Calculated properties

formula; space group; system; functional; remark; result
ScSi; Cmcm, no. 63; randomly distributed Si_Sc substitutional defects, 12% of Sc sites, equivalent to 6.2 per 100 total lattice sites; PBEsol; many defects may have changed form on relaxing; "calculated density 3.35 g/cc; volume change relative to the perfect crystal with the same number of lattice sites (uncertainty at least 0.5 percentage points) -0.4 %"
free-standing cubic (P-43m) HfO2(111) slab with 5 cation layers; -; double-sided H2O adsorption, 2 per side per 44 Å² cell; r2SCAN+rVV10; "this method missed its lab check; the film left that phase as it relaxed, and what it became depends on the search; the bare film was held to its symmetry"; ΔE per adsorbed H2O with respect to the clean film (negative when adsorption is favored) -1.673 eV
amorphous InGaZnO4; -; "Ga atom (bonded to 4 O; 3.62 Å from the defect) at an O vacancy (charge 0; the missing O was bonded to 2 In and 1 Zn; nearest metals In at 1.8 Å, In at 1.8 Å, Zn at 2.9 Å, Zn at 3.4 Å and Ga at 3.6 Å)"; r2SCAN; "not checked against measurements; a learned potential made the glass; with the core hole its sign may differ"; "Ga 1s binding energy shift without final-state effects, relative to the Ga average in the defect-free film -0.05 eV; Ga 1s binding energy shift without final-state effects, relative to the same atom in the absence of the defect 0.03 eV"
a-Al2O3 (7.2 OH/nm²); -; "Mo(CO)6 adsorbed on a full inhibitor layer of 1-octanethiol (bound by OctSH + OH* → C8H17S* + H2O; 4.5 per nm²), surface cell area 1.11 nm², p = 10 Pa"; transition-state theory on ωB97M-V//r2SCAN+rVV10; "not checked against measurements; one patch of a glass that a learned potential made; the slab has a lower form; with estimated vibrations"; lg θeq for molecular adsorption at 250 °C, with no reactions considered -8.3
pristine Cu(111); -; "tricarbonyl(trimethylenemethane)ruthenium adsorbed on a full inhibitor layer of butylphosphonic acid (bound by BuPO3H2 → PC4H10O3* + ½ H2; 5.4 per nm²), less one molecule per cell,, cell footprint 1.48 nm²"; rev-vdW-DF2//r2SCAN+rVV10; "not checked against measurements; the reference layer relaxed to a lower form"; ΔE_ads for the molecularly adsorbed state (negative = stable) -0.34 eV
AlN(10-10), with one F on each top Al and one H on each top N; -; etch step *AlF + *N + HF(g) + HF(g) → *AlF-F + *N-H + HF(g) (HF splitting its H-F bond over AlF and N, with a second HF as the proton's relay), 0.93 nm² cell; r2SCAN+rVV10; -; "slab valence band maximum (VBM) including surface states, relative to vacuum, before reaction -8.55 eV; LUMO level of the slab before the etch step (E_vac = 0) -3.28 eV; highest occupied energy level of the slab relative to vacuum after the reaction step and removal of any gaseous product -8.51 eV; lowest unoccupied eigenvalue of the reacted slab, referenced to the vacuum level, with no gas-phase products present -3.25 eV"
OH-terminated α-cristobalite SiO2(101), 4.9 single SiOH/nm²; -; "reaction O-Hf(OMe)3* + H2S → O-Hf(OMe)2(SH)* + MeOH (co-reactant's ligand exchange; following O-H* + Hf(OMe)4 → O-Hf(OMe)3* + MeOH; the grafted Hf is bonded to one O and one OH of the surface), cell cross-section 1.63 nm² parallel to the surface"; rev-vdW-DF2//r2SCAN+rVV10; r2SCAN+rVV10 missed its lab check on barriers; "Ea from the adsorbed state 0.19 eV; saddle-point energy relative to the separated reactants -0.20 eV; energy barrier of the reverse surface reaction, from adsorbed products 0.28 eV; energetic span δE, max(Ej − Ei) with state j after state i, desorption included 0.79 eV"
gaseous SiF2I2; -; name: difluorodiiodosilane; PBE0-D3(BJ)//ωB97X-D3(BJ); not checked against measurements; "adiabatic electron affinity EA_ad 1.45 eV; vertical detachment energy (VDE) of the anion 2.79 eV"
pristine Mo(110); -; "tetrakis(dimethylamido)molybdenum adsorbed on a full inhibitor layer of aniline (bound by aniline → C6H6N* + ½ H2; 2.6 per nm²), less one molecule per cell,, cell footprint 1.54 nm²"; transition-state theory on rev-vdW-DF2//r2SCAN+rVV10; "not checked against measurements; its electronic state is in doubt; with estimated vibrations"; "Ea(molecular desorption, 250 °C) in the Arrhenius rate law 0.73 eV; decadic logarithm of the molecular desorption rate constant in s⁻¹ at 150 °C 9.9; decadic logarithm of the molecular desorption rate constant in s⁻¹ at 250 °C 11.6; decadic logarithm of the molecular desorption rate constant in s⁻¹ at 350 °C 12.7"
pristine Ru(0001); -; "MoO2Cl2 adsorbed on a full inhibitor layer of (dimethylamino)trimethylsilane (bound by SiMe3(NMe2) → SiC5H14N* + ½ H2; 1.9 per nm²), surface cell area 1.57 nm², p = 10 Pa"; transition-state theory on rev-vdW-DF2//r2SCAN+rVV10; "not checked against measurements; it binds more strongly between the inhibitors; with estimated vibrations"; lg θeq for molecular adsorption at 400 °C, with no reactions considered -8.7
indium gallium oxide (amorphous, 1 In per 5 Ga); -; "H atom (neighbours Ga at 1.66 Å (which has 3 O), Ga at 1.71 Å (4 O); nearest O at 2.46 and 2.63 Å) at an O vacancy holding one H (charge 0; as H on metal; the missing O was bonded to 3 Ga; nearest metals Ga at 1.8 Å, Ga at 1.9 Å, Ga at 2.2 Å, Ga at 3.3 Å and In at 3.9 Å)"; r2SCAN; "not checked against measurements; a learned potential made the glass; the structure isn't a minimum in HSE06; this form is never the stable one in HSE06"; "¹H isotropic hyperfine coupling constant 11.8 MHz; smallest-magnitude principal value of the ¹H hyperfine tensor 9.6 MHz; principal value of A(¹H) with the second-largest magnitude 10.1 MHz; principal hyperfine parameter Aii of ¹H (largest in magnitude) 15.6 MHz"
interstitial O2 molecule in amorphous In-Ga-Zn oxide (In:Ga:Zn = 1:2:1); -; -; DD-PBE0; "a learned potential made the glass; not checked against measurements, and a related check on crystals missed"; "standard deviation of the transition level ε(0/-2) over void-adjacent sites 0.19 eV; standard deviation of the transition level ε(0/-1) over void-adjacent sites 0.28 eV; standard deviation of the transition level ε(-1/-2) over void-adjacent sites 0.24 eV"
hydroxylated anatase TiO2(001), with 4.7 terminal OH per nm²; -; "surface O atom (bonded to Mo of the adsorbate; 3.0 Å above the adsorbate-free surface's top heavy atom) beside reacted MoF6 (split into F5MoO (with O from the slab, on Ti) and F (on Ti)), coverage 0.78 per nm²"; HSE06 ΔSCF on r2SCAN+rVV10 geometries; "its lab check passed, but had no case like this; the real surface's full reconstruction is left out; other products may be lower; less sure, as electrons probably drifted into a level that the hole pulls down"; "O 1s binding energy (referenced to the vacuum level of the adsorbate-free surface, calibrated to one measured line) 538.85 eV; ΔEB(O 1s) relative to the substrate line 3.10 eV"
BH2 adsorbed on Rh(111) precovered with 23.8 B per nm²; -; 1.01 nm² cell; RPBE//rev-vdW-DF2; "the same calculation in rev-vdW-DF2 missed its lab check on clean surfaces; the surface itself rearranges; the layer rearranges into a lower form than its reference; an adsorbed state may be short-lived; the layer has a lower arrangement that the search missed"; "E_f (vs. BH3(g), H2(g)) -1.02 eV; change in adsorption energy relative to the clean surface (positive = weaker binding) 0.81 eV"
diamond cubic Si; Fd-3m, no. 227; complex formed by a substitutional B impurity and a Si vacancy, μ_tot(q = 0) = 1 μB, μ_tot(q = -1) = 2 μB; DD-r2SCAN; "the spin is unsure; the carrier changes its orbital on the way; such barriers missed their lab check, and real ones can be far lower"; "Marcus barrier for electron capture in charge state 0 0.09 eV; activation barrier for capture of a hole at charge -1, Marcus model 0.31 eV"
an isolated pair of neutral V and Lu atoms; -; lowest electronic state found; scalar-relativistic r2SCAN; -; "energy of the HOMO with the atoms 0.7 Å apart -4.89 eV; energy of the HOMO with the atoms 0.8 Å apart -4.70 eV; energy of the HOMO with the atoms 0.9 Å apart -4.43 eV; energy of the HOMO with the atoms 1 Å apart -4.22 eV; energy of the HOMO with the atoms 1.1 Å apart -3.34 eV; energy of the HOMO with the atoms 1.2 Å apart -3.04 eV"
a-Si3N4 surface bearing 4.3 NH2 groups and 4.3 NH groups per nm²; -; acetic acid adsorbed, cell footprint 1.16 nm²; optB88-vdW//r2SCAN+rVV10; "not checked against measurements; one patch of a glass that a learned potential made; the slab has a lower form"; ΔE_ads for the molecularly adsorbed state (negative = stable) -1.04 eV
SiH2Cl2* → SiH2Cl* + Cl* on Si-terminated C54-TiSi2(111) with 17.6 Ti/nm² preadsorbed; -; 1.36 nm² of surface per periodic cell; optB88-vdW//rev-vdW-DF2; "the same calculation in rev-vdW-DF2 missed its lab check on clean surfaces' barriers; the program warned about an electronic state; an adsorbed state may be short-lived; no saddle, as the path falls straight to the products; a reactant or product has no intact minimum; further bonds break past the saddle"; maximum of the proposed path's energy profile (separately adsorbed products set to zero) 4.04 eV
gaseous WHF3; -; name: trifluorohydridotungsten; ωB97M-V//ωB97X-D3(BJ); the singlet is spin-contaminated, so the true gap is probably about twice this; triplet-to-singlet electronic energy change 0.37 eV
SiClI on the Si-terminated (110) surface of Mo3Si; -; -; optB88-vdW//rev-vdW-DF2; the same calculation in rev-vdW-DF2 missed its lab check; ΔEf [HCl(g)/SiH4(g)/HI(g)/H2(g) reference] -2.79 eV
gas-phase reaction Sn(iPr)(NMe2)3 + H2O → Sn(NMe2)3(OH) + C3H8; -; -; transition-state theory on ωB97M-V//PBE0-D3(BJ); "not checked against measurements; the barrier from the reactants' complex may be much higher"; "base-10 logarithm of the per-molecule reaction rate in s⁻¹ at 200 °C and p(co-reactant) = 100 Pa -13.5; base-10 logarithm of the per-molecule reaction rate in s⁻¹ at 300 °C and p(co-reactant) = 100 Pa -10.6; base-10 logarithm of the per-molecule reaction rate in s⁻¹ at 400 °C and p(co-reactant) = 100 Pa -8.6"
bilayer of GaSe-type In2SSe (Se-In-In-S from the bottom) on InSe in AbbA CaaC stacking; -; stacking written from the bottom layer up, anion sites capitalized, lattice mismatch fully accommodated by strain; rev-vdW-DF2 with spin-orbit coupling; not checked against measurements; "valence band edge vs. the vacuum level above the top surface (at 0.19 of the way along Γ→K) -6.089 eV; layer-projected weight of the valence band maximum (VBM) on layer 1 from the bottom 49 %; layer-projected weight of the valence band maximum (VBM) on layer 2 from the bottom 51 %; EC(Γ) − E_vac,top -5.106 eV; projected weight of the lowest-energy conduction band state on layer 1 from the bottom 42 %; projected weight of the lowest-energy conduction band state on layer 2 from the bottom 58 %"
indium gallium oxide (amorphous, 3 In per 1 Ga); -; "O atom (bonded to 3 In; to 4 In without the defect; 2.53 Å from the defect) at an O vacancy holding one H (charge -1; as H on metal; the missing O was bonded to 3 In and 1 Ga; nearest metals Ga at 1.6 Å, In at 2.3 Å, In at 2.6 Å, In at 3.0 Å and In at 3.6 Å)"; r2SCAN; "such values missed their lab check; a learned potential made the glass; it may ionize in a larger cell; metals trap two of the electrons, and in HSE06 such forms are almost never as stable as charge +1"; "C_Q(¹⁷O) 4.05 MHz; EFG asymmetry parameter η 0.58"
CH2CCHC(CH2)O on (010)-oriented NiSi with a mixed Ni/Si terminating layer (crystal axes chosen so that b < a < c); -; -; rev-vdW-DF2; this method missed its lab check; ΔE_form with CH4, H2O and H2 gases as the energy reference 3.99 eV